formula, case, method, remark, hole capture barrier from Marcus theory (initial charge state -1) [eV]
monoclinic hafnium(IV) oxide, "point defect C_i, total magnetic moment 0 μB for q = 0 and 1 μB for q = -1, metastable configuration at q = -1", hybrid DFT (HSE06), "one charge is never the lowest (negative U); the host also self-traps holes; from an extrapolated curve; such barriers missed their lab check, and real ones can be far lower", 0.91